Computed values

SiH3N(CH3)2 adsorbate on the Si-terminated (111) surface of CoSi2 precovered with 4.0 C₅H₅ per nm², A = 1.49 nm²; optB88-vdW//rev-vdW-DF2 (remark: the same calculation in rev-vdW-DF2 missed its lab check on clean surfaces; an adsorbed state may be short-lived; the layer has a lower arrangement that the search missed); chemisorption or physisorption energy (negative if bound) -0.69 eV
HfSSe (Se-Hf-S from the bottom) on HfSe2 bilayer in AbC AbC stacking, site letters run upward, cations lowercase and anions uppercase, layers constrained to equal in-plane lattice constants; rev-vdW-DF2 with spin-orbit coupling (remark: not checked against measurements); VBM at Γ relative to the vacuum level above -5.378 eV; VBM weight on layer 1 from the bottom 99 %; VBM weight on layer 2 from the bottom 1 %; CBM energy at the M point referenced to the top-surface vacuum level -5.207 eV; contribution of layer 1 from the bottom to the conduction band minimum 46 %; contribution of layer 2 from the bottom to the conduction band minimum 54 %